First-principles data

compound & symmetry & system & method & remark & result \\
\hline
Mg4InSb & R-3m & - & DFT (LDA) & - & near-Fermi-level density of states (DOS, window half-width ≈ 0.4 eV) 0.192 states/eV per atom \\
antiperovskite La3InC & - & - & DFT-PBE & - & near-Fermi-level density of states (DOS, window half-width ≈ 0.4 eV) 0.735 states/eV per atom \\
face-centered cubic elemental silver & - & Co(Ag) center, substitution level 1/27 & DFT-PBE & doubtful & near-Fermi-level density of states (DOS, window half-width ≈ 0.4 eV) 0.367 states/eV per atom \\
copper thiochromite (CuCr2S4) & I41/amd & Li(Cu) center, substitution level 1/4 & DFT-PBE & - & near-Fermi-level density of states (DOS, window half-width ≈ 0.4 eV) 0.419 states/eV per atom; spin polarisation near the Fermi level 83.21 %; total spin magnetic moment of the cell 20.12 μ_B; maximum atom-resolved spin moment 2.715 μ_B \\
tetratantalum hafnium pentacarbide (HfTa4C5) & C2/m & N(i) (q = 0) center, periodic cell with 30 atoms & r²SCAN+rVV10 & - & near-Fermi-level density of states (DOS, window half-width ≈ 0.4 eV) 0.250 states/eV per atom \\
CsCl-type RuSi & Pm-3m & P substituting for Si, 1 in 16 & DFT-PBEsol & - & near-Fermi-level density of states (DOS, window half-width ≈ 0.4 eV) 0.186 states/eV per atom \\
MoReS4 & - & V(S) (q = 0) center (next to 2 Mo and 1 Re) in a sheet, periodic cell with 36 atoms & DFT (LDA) & - & near-Fermi-level density of states (DOS, window half-width ≈ 0.4 eV) 0.331 states/eV per atom \\
selenium (Se) & Pbam & Cl(Se) center, substitution level 1/32 & RPBE & doubtful & near-Fermi-level density of states (DOS, window half-width ≈ 0.4 eV) 0.442 states/eV per atom \\
VPtSe2Te2 & Pm & - & PBE+D3(BJ) & - & near-Fermi-level density of states (DOS, window half-width ≈ 0.4 eV) 0.490 states/eV per atom; spin polarisation near the Fermi level 44.80 %; maximum atom-resolved spin moment 1.098 μ_B \\
TiNbO4 & Pmma & Ru(Ti) center, substitution level 1/4 & MS2 & - & near-Fermi-level density of states (DOS, window half-width ≈ 0.4 eV) 0.159 states/eV per atom \\
PtAuBiSn & P3m1 & - & DFT-r2SCAN & - & near-Fermi-level density of states (DOS, window half-width ≈ 0.4 eV) 0.435 states/eV per atom \\
RhCo2Ni & Pmm2 & Ru(Co) center (next to 6 Co, 2 Ni and 4 Rh), doped with 12.5% ruthenium & DFT-PBE & - & near-Fermi-level density of states (DOS, window half-width ≈ 0.4 eV) 1.221 states/eV per atom; spin polarisation near the Fermi level -29.33 %; total spin magnetic moment of the cell 18.25 μ_B; maximum atom-resolved spin moment 1.886 μ_B \\
TiBr3 & - & Te substituting for Br in a sheet, 16.7% Te & DFT-PBE & - & near-Fermi-level density of states (DOS, window half-width ≈ 0.4 eV) 0.338 states/eV per atom; spin polarisation near the Fermi level 75.46 %; total spin magnetic moment of the cell 1 μ_B; maximum atom-resolved spin moment 0.417 μ_B \\
GST124 (GeSb2Te4) & R-3m & Au(Ge) center, substitution level 1/4 & DFT-PBEsol & - & near-Fermi-level density of states (DOS, window half-width ≈ 0.4 eV) 0.475 states/eV per atom \\
Zr2Ge2PCl & P4mm & Cl(Ge) (q = 0) center, periodic cell with 24 atoms & RPBE & - & near-Fermi-level density of states (DOS, window half-width ≈ 0.4 eV) 0.363 states/eV per atom \\
MnZn & Pm-3m & neutral Mn-on-Zn antisite, 32-atom cell & DFT-r2SCAN & - & near-Fermi-level density of states (DOS, window half-width ≈ 0.4 eV) 0.538 states/eV per atom; spin polarisation near the Fermi level -30.44 %; total spin magnetic moment of the cell 54.64 μ_B; maximum atom-resolved spin moment 3.560 μ_B \\
Y2CuAu & Fm-3m & - & WC & - & near-Fermi-level density of states (DOS, window half-width ≈ 0.4 eV) 0.699 states/eV per atom \\
TiNbCN & P-6m2 & V(Nb) (q = 0) center (next to 5 C), periodic cell with 36 atoms & rev-vdW-DF2 & - & near-Fermi-level density of states (DOS, window half-width ≈ 0.4 eV) 0.401 states/eV per atom \\
Hf4CN3 & Cmmm & neutral C-on-N antisite (site 2 of 2), 32-atom cell & DFT-PBE & - & near-Fermi-level density of states (DOS, window half-width ≈ 0.4 eV) 0.257 states/eV per atom \\
Sc2PCl3 & P4/mmm & - & PW91 & doubtful & near-Fermi-level density of states (DOS, window half-width ≈ 0.4 eV) 0.282 states/eV per atom \\
SnGeSi & P3m1 & Ga(Sn) center (next to 4 Si), substitution level 1/8 & TPSS & - & near-Fermi-level density of states (DOS, window half-width ≈ 0.4 eV) 0.123 states/eV per atom \\
IrNiGe2 & Pmn21 & (100) surface, 3.6 Å film & DFT-PBE & - & near-Fermi-level density of states (DOS, window half-width ≈ 0.4 eV) 0.707 states/eV per atom \\
SnSiGe2 & R3m & In(Si) center, substitution level 1/7 & DFT-PBE & doubtful & near-Fermi-level density of states (DOS, window half-width ≈ 0.4 eV) 0.136 states/eV per atom \\
Hf2ZrCN2 & P3m1 & S(C) center, substitution level 1/4 & DFT-PBE & - & near-Fermi-level density of states (DOS, window half-width ≈ 0.4 eV) 0.275 states/eV per atom \\
Al3B5As8 & Cm & - & DFT (LDA) & - & near-Fermi-level density of states (DOS, window half-width ≈ 0.4 eV) 0.125 states/eV per atom \\
Ti2NbTa2C5 & R3m & Hf(Ta) center (site 2 of 2), doped with 25% hafnium & DFT-PBEsol & - & near-Fermi-level density of states (DOS, window half-width ≈ 0.4 eV) 0.279 states/eV per atom \\
TaNb2N3 & Cm & C(N) center (next to 3 Nb and 3 Ta), substitution level 1/18 & vdW-DF-C09 & doubtful & near-Fermi-level density of states (DOS, window half-width ≈ 0.4 eV) 0.174 states/eV per atom \\
HfNi2Si2 & I4/mmm & Au(Ni) center, substitution level 1/10 & DFT-PBEsol & - & near-Fermi-level density of states (DOS, window half-width ≈ 0.4 eV) 0.485 states/eV per atom \\
fluorite-type titanium dihydride & - & Mn(Ti) center, substitution level 1/8 & DFT-r2SCAN & - & near-Fermi-level density of states (DOS, window half-width ≈ 0.4 eV) 0.397 states/eV per atom; spin polarisation near the Fermi level -14.24 %; total spin magnetic moment of the cell 3.398 μ_B; maximum atom-resolved spin moment 3.688 μ_B \\
Sn3CSi20 & P3m1 & - & DFT-PBE & - & near-Fermi-level density of states (DOS, window half-width ≈ 0.4 eV) 0.087 states/eV per atom; enthalpy of mixing ΔH_mix from the P3m1 end members SnSi5 and CSi5 -13.71 meV/atom \\
PdCd3 & Pm-3m & Cu substituting for Pd, 1 in 8 & DFT-PBEsol & doubtful & near-Fermi-level density of states (DOS, window half-width ≈ 0.4 eV) 0.319 states/eV per atom \\
Si3C2Ge & I-4m2 & - & DFT-PBE & - & near-Fermi-level density of states (DOS, window half-width ≈ 0.4 eV) 0.203 states/eV per atom \\